Simulation summary

## monolayer HfSe2 on a polar monolayer of CuBiP2Se6, √3×√3 on 1×1 cells, rotated by 30°, the polar layer strained to fit, the polar layer's dipole away from HfSe2, which lies on its side without the Cu
optB86b-vdW results
remark: not checked against measurements
Ev vs. top-surface vacuum level: -5.642 eV
energy of the conduction band bottom with the top-side vacuum level set to zero: -5.127 eV

## amorphous In-Ga-Zn oxide (In:Ga:Zn = 3:2:1), H on metal at interstitial H (charge -1)
r2SCAN results
remark: such values missed their lab check, which had only other elements; a learned potential made the glass; some sites aren't minima in HSE06; some sites include a lasting rearrangement of the glass; most sites probably have a lower form
absolute ²H quadrupole coupling constant C_Q, averaged over 32 sites: 0.059 MHz
lowest absolute value of C_Q(²H) across 32 sites: 0.037 MHz
max abs(C_Q) for ²H over 32 sites: 0.087 MHz
1σ scatter of absolute ²H C_Q values over 32 sites: 0.014 MHz
average absolute quadrupolar coupling constant C_Q of H-2, 3 sites bonded to 1 In: 0.053 MHz
average absolute quadrupolar coupling constant C_Q of H-2, 10 sites bonded to 2 In: 0.056 MHz

## (100)-oriented MgO with a clean surface, ligand transfer O* + CF4 → O-CF3* + F*, which hands F to a top Mg atom (originally bonded to 5 O), 1.41 nm² surface cell
r²SCAN+rVV10 results
F-Mg separation at the saddle point (bond formed in the reaction): 2.07 Å
C-O separation at the saddle point (bond formed in the reaction): 1.91 Å
interatomic C-F distance in the activated complex (bond cleaved by the reaction): 1.51 Å
lower bound on the magnitude of the transition-state imaginary frequency: 333 cm-1

## luzonite Ga3AlAs4, sodium interstitial, alloy with ordered site occupancies
r²SCAN with HSE06 band edges results
remark: a lower state may be missing
maximum stable charge state, q_max: 1 e
lowest stable defect charge state: 0.00 e

## (110) face of bare tantalum, ordered monolayer of the alcohol C18H38O (R-OH → RO* + ½ H2, R = octadecyl), packing density 3.72 molecules/nm², 2 per supercell
rev-vdW-DF2 results
remark: this kind of calculation missed its lab check; such tilts were far too large
average tail tilt angle from the surface normal: 49 °

## fluorinated monoclinic HfO2(001), with 7.6 bridging F per nm², after replacing 1.9 O per nm² by 2 F each, reaction O(surface) + F2(g) → 2 F(surface) + 1/2 O2(g), 1.05 nm² cell
r²SCAN+rVV10 results
remark: not checked against measurements; a rebuilt layer, which a real surface needn't reach; the starting surface has a lower form
cumulative average reaction energy up to this coverage, starting from zero: -5.11 eV

## t-Hf0.5Zr0.5O2:Ag (P42/nmc) with 6.25% Ag on the cation sublattice and 4.69% charge-compensating V_O on the O sublattice, stress-free, Hf15Zr15Ag2O61 SQS supercell, one configuration
PBEsol results
remark: not checked against measurements; the tetragonal cell is distorted, and is tetragonal only on average
shortest pseudocubic lattice parameter: 5.093 Å
bpc (apc ≤ bpc ≤ cpc): 5.095 Å
longest pseudocubic lattice constant: 5.146 Å

## gas-phase dissociative ionization e⁻ + NbCl5(NMe3) → NbCl4(NMe3)⁺ + Cl + 2 e⁻
PBE0-D3(BJ)//ωB97X-D3(BJ) results
remark: not checked against measurements
thermodynamic energy threshold E_thr at 0 K: 9.86 eV

## HCN adsorbed on Al/Cu-terminated η2-CuAl(001) (axes b < c < a)
RPBE//rev-vdW-DF2 results
remark: the same calculation in rev-vdW-DF2 missed its lab check
energy of adsorption (negative = exothermic): -0.89 eV
formation energy (gas-phase references: CH4, NH3, H2): 2.31 eV

## SiH(GeH3)(OH)-H + OH⁻ (aqueous Si-H cleavage, SiGe cluster model), associative attack at 1 molar etchant, with 3 more water molecules included explicitly
ωB97M-V/SMD//B3LYP-D4 results
remark: this method missed its lab check
relative Gibbs energy of the post-reaction complex (25 °C, separated reactants as zero): -87.6 kJ mol⁻¹

## amorphous In-Ga-Zn oxide (In:Ga:Zn = 1:4:1), O atom (bonded to 1 In and 2 Ga at 1.83 to 2.20 Å), defect-free, quenched sample 3
LAK on r²SCAN geometries results
remark: such values missed their lab check; a learned potential made the glass
oxygen-17 quadrupolar coupling C_Q: 5.49 MHz

## the gas-phase dissociative ionization e⁻ + AsH(NEt2)2 → As(NEt2)2 + H⁺ + 2 e⁻
PBE0-D3(BJ)//ωB97X-D3(BJ) results
remark: not checked against measurements
thermodynamic energy threshold E_thr at 0 K: 16.35 eV

## abstraction reaction ReF6 + CH3 → ReF5 + CH3F in the gas phase
ωB97M-V//ωB97X-D3(BJ) results
remark: this method missed its lab check on transition metals' reaction enthalpies; strong spin-orbit coupling is left out
ΔH_rxn at 298 K: -102.4 kJ mol⁻¹
reaction Gibbs energy ΔrG at 100 °C and 1 bar: -108.7 kJ mol⁻¹
reaction Gibbs energy ΔrG at 200 °C and 1 bar: -110.0 kJ mol⁻¹
reaction Gibbs energy ΔrG at 300 °C and 1 bar: -111.0 kJ mol⁻¹
reaction Gibbs energy ΔrG at 400 °C and 1 bar: -111.7 kJ mol⁻¹

## F solutes at the coherent Σ3 (112) twin, tilt axis [1-10], in bcc W, on W sites, solute coverage 8.13 atoms/nm²
PBEsol + Landauer transport results
remark: the same calculation in r2SCAN missed its lab check on pure metals' clean boundaries; the solute changed the boundary's structure; may not be converged
solute-induced increase in specific grain boundary resistance: 1.13 fΩ m²
ASR (area-specific resistance): 2.10 fΩ m²
mean probability of electron backscattering at the interface: 65.9 %
Landauer conductance divided by cross-sectional area: 0.3143 ×10¹⁵ S/m²

## the reaction Ru(chd)(CO)3* → Ru(chd)(CO)2* + CO* on Ru(10-15) precovered with 5.9 NH per nm², 1.69 nm² cell, chd: 1,3-cyclohexadiene
RPBE//rev-vdW-DF2 results
remark: the layer rearranges into a higher form than its reference, and a lower one may exist; the search may have missed a lower arrangement of the layer
energy of the activated complex relative to the reactant in the gas phase: -0.19 eV

## amorphous indium zinc oxide with an atomic In:Zn ratio of 1:1, O atom (bonded to 1 In and 3 Zn; 3.75 Å from the defect) at interstitial H (charge +1; as a hydroxyl; nearest metals Zn at 2.5 Å, Zn at 2.6 Å, Zn at 2.6 Å, In at 2.6 Å and In at 2.8 Å)
LAK on r²SCAN geometries results
remark: such values missed their lab check; a learned potential made the glass; the sign means little, as η is near 1
oxygen-17 quadrupolar coupling C_Q: -1.66 MHz